First-principles data

We ran transition-state theory on optB88-vdW//r²SCAN+rVV10 on the reaction [C2H5O]* + Mo(cht)(CO)3 → [C2H5O]Mo(cht)(CO)2* + CO (Mo(cht)(CO)3 = tricarbonyl(cycloheptatriene)molybdenum) at a full inhibitor layer of ethanol (bound by EtOH → C2H5O* + ½ H2; 6.7 per nm²), less one molecule per cell, on clean (110) facet of W (1.48 nm² cell, gas at 10 Pa) (remark: not checked against measurements; a spectator ligand has slipped on or left its metal; from a constrained structure, not a true saddle; other bonds change too; the reference layer relaxed to a lower form; the separated products may be too high; the top is only an upper limit; the top may be a constrained point on the way into the layer; with estimated vibrations) and found that its log10 of the net rate per site in s⁻¹, ignoring competing reactions (150 °C) is -21.2, its log10 of the net rate per site in s⁻¹, ignoring competing reactions (250 °C) is -18.1 and its log10 of the net rate per site in s⁻¹, ignoring competing reactions (350 °C) is -15.9.
When the reaction [C2H4O]H* + MoO2Cl2 → [C2H4O]MoO2Cl* + HCl at a full inhibitor layer of ethanol (bound by EtOH → C2H5O* + ½ H2; 4.2 per nm²) on clean (111) facet of Pt (1.67 nm² cell, gas at 10 Pa) is calculated with transition-state theory on rev-vdW-DF2//r²SCAN+rVV10 (remark: not checked against measurements; an unconfirmed saddle; the reference layer relaxed to a lower form; the separated products may be too high; with estimated vibrations), the log10 of the net rate per site in s⁻¹, ignoring competing reactions (550 °C) is -0.8.
We ran transition-state theory on r²SCAN+rVV10 on the reaction [C3H3N2]* + Ru(tmm)(CO)3 → [C3H3N2]Ru(tmm)(CO)2* + CO (Ru(tmm)(CO)3 = tricarbonyl(trimethylenemethane)ruthenium) at a full inhibitor layer of imidazole (bound by imidazole → C3H3N2* + ½ H2; 4.4 per nm²), less one molecule per cell, on clean (0001) facet of Ru (1.57 nm² cell, gas at 10 Pa) (remark: not checked against measurements; from a constrained structure, not a true saddle; other bonds change too; the top may be a constrained point on the way into the layer; with estimated vibrations) and found that its log10 of the net rate per site in s⁻¹, ignoring competing reactions (150 °C) is -14.1, its log10 of the net rate per site in s⁻¹, ignoring competing reactions (250 °C) is -11.6 and its log10 of the net rate per site in s⁻¹, ignoring competing reactions (350 °C) is -9.9.
When the reaction [C2H5S2]* + Ru(tmm)(CO)3 → [C2H5S2]Ru(tmm)(CO)2* + CO (Ru(tmm)(CO)3 = tricarbonyl(trimethylenemethane)ruthenium) at a full inhibitor layer of 1,2-ethanedithiol (bound by ethanedithiol → C2H5S2* + ½ H2; 3.4 per nm²) on pristine TiN(100) (1.78 nm² cell, gas at 10 Pa) is calculated with transition-state theory on optB88-vdW//r²SCAN+rVV10 (remark: not checked against measurements; an unconfirmed saddle; its electronic state is in doubt; the reference layer relaxed to a lower form; with estimated vibrations), the log10 of the net rate per site in s⁻¹, ignoring competing reactions (150 °C) is -13.6, the log10 of the net rate per site in s⁻¹, ignoring competing reactions (250 °C) is -11.5 and the log10 of the net rate per site in s⁻¹, ignoring competing reactions (350 °C) is -10.0.